We ran r²SCAN on the (102) surface of Zr2Sn (space group Pnma) and found that its surface energy is 1.55 J m-2.
We ran r2SCAN+rVV10 on CuCrP2Se6 (space group C2) and found that its exfoliation energy per unit area is 17.6 meV/Å² and its exfoliation energy excluding the vdW contribution is 3.4 meV/Å².
We ran r²SCAN on the (0001) Hf4CN surface (space group R-3m) and found that its surface energy is 2.09 J m-2.
When SrSc11Zr4N16 (space group I4/mmm) is calculated with r²SCAN, the enthalpy of formation is -2.04 eV atom⁻¹.
When K2SnCl4·H2O (space group Pnma) is calculated with r2SCAN+rVV10, the ρ is 2.70 g/cc, the energy above the convex hull of competing phases is 34 meV atom⁻¹ and the atomisation energy per atom is 3.40 eV atom⁻¹.
When NiV2O6 (space group C2/m) is calculated with r²SCAN (remark: the magnetic order is undecided), the maximum local magnetic moment is 1.62 Bohr magnetons, the saturation magnetization is 0.21 T and the FM stabilisation energy against the most favourable competing order is 0.0 meV per magnetic atom.
When YAl4N5 (space group P63mc) is calculated with r²SCAN, the bulk elastic modulus is 184 GPa.
When CaMn(BO3)2 (space group R-3c) is calculated with r²SCAN, the theoretical VBM–CBM gap is 2.74 eV.
When the (114) Ta2Ru4SnGe surface (space group I4_1/amd) is calculated with r²SCAN, the surface energy is 1.95 J m-2.
We ran r²SCAN on TaW4C5 (space group P6_3/mmc) and found that its ρ is 15.40 g/cc, its energy above the convex hull of competing phases is 77 meV atom⁻¹, its atomisation energy per atom is 7.99 eV atom⁻¹ and its D(EF) is 0.37 per eV per atom.
When the (001) NaLiCuAl4Si2 surface (space group I4mm) is calculated with r²SCAN, the surface energy is 0.29 J m-2.
When MnFeGe (space group P-62m) is calculated with r²SCAN, the saturation magnetization is 1.54 T and the FM stabilisation energy against the most favourable competing order is 48 meV per magnetic atom.
We ran r2SCAN+U+rVV10 on ZnMo3F20 (space group P-1) and found that its shear modulus μ is 10 GPa and its E-modulus is 25 GPa.
When Ti6Pb2O (space group P-3m1) is calculated with r²SCAN, the enthalpy of formation is -0.76 eV atom⁻¹.
When K3TlTiO2F4 (space group I4mm) is calculated with r2SCAN+rVV10, the ρ is 4.37 g/cc and the atomisation energy per atom is 4.61 eV atom⁻¹.
We ran r²SCAN on AuCO3 (space group Cmcm) and found that its maximum local magnetic moment is 0.12 Bohr magnetons, its saturation magnetization is 0.00 T and its FM stabilisation energy against the most favourable competing order is -3.9 meV per magnetic atom.